Crystal; Symmetry; Case; Functional; Result
RhCo; I41/amd; -; PET-OMat-S (machine-learned potential); "elastic constant C44 155.6 GPa; Poisson's ratio (Hill average) -0.022; longitudinal speed of sound in a polycrystal 4.473 km/s; transverse speed of sound in a polycrystal 3.196 km/s; elastic Debye temperature 445.9 K"
Fe2AgAl3; P4/mmm; (110) surface, 8.1 Å film; PBEsol; net magnetic moment 0.42 μB/atom